Formula	Symmetry	Case	Method	Result	measured
Zr2PdZn11Ba12S28	Cm, No. 8	-	HSEsol	magnetization M 0.00 μ_B/atom	-
cubic Laves phase Fe2Sc	-	-	r2SCAN	G-modulus 65 GPa; E-modulus 164 GPa	-
Dy2O2S	P-3m1, No. 164	-	r2SCAN	density ρ 7.91 g/cm^3; E_compound − E_competing phases -115 meV atom⁻¹	density = 7.88 g/cm³ (X-ray)
Nb2Ta15Hf2Bi5O54	P1, No. 1	-	r2SCANh	calculated bandgap 3.78 eV	-
CaTh4As6O24	P1, No. 1	neutral oxygen vacancy, oxygen chemical potential at its upper limit	r2SCAN	E_f 2.13 eV	-
V2PbO7	P-31c, No. 163	-	HSE06	calculated bandgap 3.68 eV	-
Sn3Sb2O8F2	P21/c, No. 14	-	HSE06+D3	volume per atom 13.1 Å3/atom	-
MgGaAlO4	Imma	-	r2SCAN	formation energy per atom -2.81 eV atom⁻¹	-